DFT results

When amorphous Al61Zr39 oxide is calculated with r2SCAN+rVV10 (remark: a learned potential made the glass; this method failed its lab check; its conductivities tend to be low), the harmonic (Allen-Feldman) thermal conductivity at 100 K is 0.489 W/(m·K), the harmonic (Allen-Feldman) thermal conductivity at 150 K is 0.742 W/(m·K), the harmonic (Allen-Feldman) thermal conductivity at 200 K is 0.935 W/(m·K), the harmonic (Allen-Feldman) thermal conductivity at 250 K is 1.08 W/(m·K), the harmonic (Allen-Feldman) thermal conductivity at 400 K is 1.31 W/(m·K) and the harmonic (Allen-Feldman) thermal conductivity at 500 K is 1.39 W/(m·K). When amorphous Se38Ge31Sb31 is calculated with r2SCAN+rVV10 (remark: a learned potential made the glass; this method failed its lab check; its conductivities tend to be low), the harmonic (Allen-Feldman) thermal conductivity at 600 K is 0.166 W/(m·K).